First-principles data

Crystal & System & Method & Remark & Result \\
\hline
interstitial H in amorphous InGaZnO4 of low density (5.24 g/cm³) & mean over O sites bonded to 2 In + 1 Ga & r²SCAN & a learned potential made the glass; not checked against measurements & relative site energy versus the average O site (q = +1) -0.02 eV \\
O-site vacancy in amorphous quaternary In–Ga–Zn–O, In:Ga:Zn = 1:1:2 & mean over O sites bonded to 1 In + 2 Ga & r²SCAN & a learned potential made the glass; not checked against measurements & relative site energy versus the average O site (q = +2) 0.31 eV \\
hydrogen interstitial (H_i) in a-In-Ga-Zn-O with In:Ga:Zn = 4:1:1 & mean over O sites bonded to 2 In + 1 Zn & r²SCAN & a learned potential made the glass; not checked against measurements & relative site energy versus the average O site (q = +1) -0.45 eV \\
O-site vacancy in amorphous quaternary In–Ga–Zn–O, In:Ga:Zn = 1:2:1 & mean over O sites bonded to 2 In + 1 Zn & r²SCAN & a learned potential made the glass; not checked against measurements & relative site energy versus the average O site (q = +2) -0.15 eV \\